Mo3 W1 (Immm, no. 71), lattice parameters set to TiMo$_3$ values by HSE06 => calculated band gap 0.0 eV
La1 Li1 Mg1 Pd2 (I$\bar{4}$m2, no. 119), +0.8% uniaxial strain parallel to [100] by HSE06 => calculated band gap 0.0 eV
Nb1 Pt3 (P4/mmm, no. 123) by BEEF-vdW => calculated band gap 0.0 eV
C40 CrSi$_2$, under 10 GPa by LDA => calculated band gap 0.3 eV [measured: CrSi2 (P6222) at ambient pressure: band gap 0.3 eV (300 K)]
CdSbBr (P21/m) by optB88-vdW => calculated band gap 0.8 eV
SrAgTeCl (P4/nmm) by MGGAC => calculated band gap 2.5 eV
ZrRuRhGa (F-43m), +3.38% shear strain between [110] and [001] by BEEF-vdW => calculated band gap 0.0 eV
As1 La1 Pd1 (I4$_1$md, no. 109) by rev-vdW-DF2 => calculated band gap 0.0 eV
Au2 Ti1 (I4/mmm, no. 139), (100) in-plane biaxial strain of -1.2% by HSE06 => calculated band gap 0.0 eV
Al1 Bi2 O6 Sc1 (R3, no. 146) by PBEsol => calculated band gap 2.9 eV
Ag1 O4 Pb1 Sc1 (I$\bar{4}$, no. 82) by WC (remark: doubtful: it relaxed to a cell whose proportions differ from the given one's by over 8%) => calculated band gap 0.4 eV
C2 Li1 Lu1 O6 (R$\bar{3}$, no. 148), +0.8% uniaxial strain parallel to [0001] by HSE06 => calculated band gap 6.6 eV